We ran DFT-PBEsol on a neutral phosphorus-site vacancy (site 4 of 4) in ordered In₀.₂Al₀.₈P₀.₈Sb₀.₂ (R3m) (40-atom cell) (remark: doubtful: the moment doesn't fit the electron count, so bands are partly filled on this k-mesh) and found that its total spin magnetic moment of the cell is 0.555 μB and its maximum local spin moment is 0.053 μB.

We ran DFT-r2SCAN on Co₂₅Pb₂ (R-3m) (far pair) (remark: doubtful) and found that its total spin magnetic moment of the cell is 45.28 μB and its pair association energy (negative favors association) is -0.112 eV.

When a neutral hydrogen interstitial defect in BaPbF₆ (R-3m) (24-atom cell) is calculated with DFT-r2SCAN, the total spin magnetic moment of the cell is 1 μB and the maximum local spin moment is 0.201 μB.

We ran DFT (LDA) on a neutral H interstitial in Ga3AlAs2Sb2 (P1) (32-atom cell) (remark: doubtful) and found that its total spin magnetic moment of the cell is 0.133 μB and its maximum local spin moment is 0.036 μB.